Computed values

## melt-quenched amorphous InGaZnO4 (quench rate 3 K/ps), O atom (bonded to 1 In, 1 Ga and 1 Zn; 3.68 Å from the defect) at an O vacancy (charge +2; the missing O was bonded to 1 In, 1 Ga and 2 Zn; nearest metals Zn at 1.8 Å, Zn at 1.8 Å, Ga at 2.7 Å, In at 3.0 Å and Zn at 3.0 Å)
r2SCAN meta-GGA results
remark: not checked against measurements; a learned potential made the glass; includes a lasting rearrangement of the glass; without the cell's charged background, about 0.2 eV higher per unit of positive charge; with the core hole its sign may differ
initial-state O 1s binding energy relative to the average for oxygen in the defect-free film: -0.45 eV
O 1s binding energy shift without final-state effects, relative to the same atom in the absence of the defect: 0.07 eV